PET-OMAD-S (machine-learned potential) predicts that beta-quartz O2Si (+1.5% shear strain between [11-20] and [1-100]) has a strain energy per atom of 0.505 meV atom⁻¹ and a shear stress of 0.782 GPa.

Stillinger-Weber (force field) predicts that Cd8Se5Te3 (P3m1) (-1% biaxial strain in the (0001) plane) has a strain energy per atom of 1.823 meV atom⁻¹ and a mean in-plane stress σ_∥ (positive = tensile) of -0.971 GPa.

PET-MAD-S 1.6+D3(BJ) (machine-learned potential) gives an isolated sheet of S3Se3Sn2Ti (-1% uniaxial strain along a shortest lattice vector) a strain energy per atom of 0.672 meV atom⁻¹ and a σ_2D (uniaxial, tensile positive) of -0.592 N/m.

GFN1-xTB (tight binding) gives rhombohedral ordered AlP0.5As0.5 (R3m) (+3% uniaxial strain along [0001], other dimensions held) a strain energy per atom of 7.358 meV atom⁻¹ and a uniaxial stress (+ tensile, − compressive) of 3.566 GPa.

WC predicts that hexagonal AlInO5Zn2 (P6_3/mmc) (+1% biaxial strain in the (0001) plane) has a strain energy per atom of 1.787 meV atom⁻¹ and a mean in-plane stress σ_∥ (positive = tensile) of 2.506 GPa.

PET-MAD-S 1.6 (machine-learned potential) predicts that tetragonal Ba2NbO6Sc (P4/mmm) (+4.5% biaxial strain in the (001) plane) has a strain energy per atom of 51.17 meV atom⁻¹ and a mean in-plane stress σ_∥ (positive = tensile) of 12.11 GPa.

GGA-PBEsol gives orthorhombic Ca2SbSn (Amm2) (+2.4% biaxial strain in the (010) plane) (remark: doubtful) a strain energy per atom of 7.537 meV atom⁻¹.

GGA-PBE predicts that rhombohedral BaO6SrTi2 (R3m) (-0.8% biaxial strain in the (0001) plane) has a strain energy per atom of 1.801 meV atom⁻¹ and a mean in-plane stress σ_∥ (positive = tensile) of -2.544 GPa.

MACE-MPA-0 (machine-learned potential) gives MgCd3S4 (R3m) (+2.4% uniaxial strain along [0001], other dimensions held) a strain energy per atom of 3.829 meV atom⁻¹ and a uniaxial stress (+ tensile, − compressive) of 1.997 GPa.

PET-MAD-S 1.6 (machine-learned potential) predicts that rhombohedral F4H3K (R-3c) (+4.5% uniaxial strain along [1-100], other dimensions held) (remark: doubtful: it relaxed to a cell whose proportions differ from the given one's by over 8%) has a strain energy per atom of 3.605 meV atom⁻¹ and a uniaxial stress (+ tensile, − compressive) of 2.147 GPa.

PBE+D3(BJ) gives hexagonal ordered W0.5Mo0.5S2 (P-6m2) (-2% biaxial strain in the (0001) plane) a strain energy per atom of 13.64 meV atom⁻¹ and a mean in-plane stress σ_∥ (positive = tensile) of -6.329 GPa.

GGA-PBEsol predicts that orthorhombic AlIn2N3 (Cmc2_1) (-3% uniaxial strain along [010]) has a strain energy per atom of 7.697 meV atom⁻¹ and a uniaxial stress (+ tensile, − compressive) of -5.716 GPa.